Simulation summary

trigonal indium chromium vanadium chloride InCrVCl6 in P312
functional: r²SCAN+U+rVV10
formation enthalpy: -1.36 eV per atom

rhombohedral CoO8P2Sr in R-3
functional: r²SCAN+U shifted to the HSE06 gap
long-wavelength limit of the optical refractive index n∞: 2.15
high-frequency dielectric constant ε∞: 4.63
index of refraction n for 589 nm light: 2.42
birefringence Δn at long wavelengths: 0.014
double refraction for 589 nm light: 0.010
direct-transition absorption onset at α = 1 × 10⁴ cm⁻¹: 2.53 eV